ordered Mg0.5Zn0.5Se (Pmn21, orthorhombic), native Se interstitial (Se_i) by r2SCAN+rVV10 with HSE06 band edges -> zero-phonon line for hole capture in charge state -2 2.46 eV, Franck-Condon shift d_FC for capture of a hole by a center of charge -2 0.76 eV, average phonon energy ⟨ħω⟩ for hole trapping at a defect of charge -2 18 meV, classical nonradiative hole-trapping barrier (defect charge -2 before capture) 0.96 eV, PL peak position for radiative hole capture by the -2 charge state 1.70 eV, spectral width of the emission at T = 300 K (h⁺ capture, initial q = -2) 0.48 eV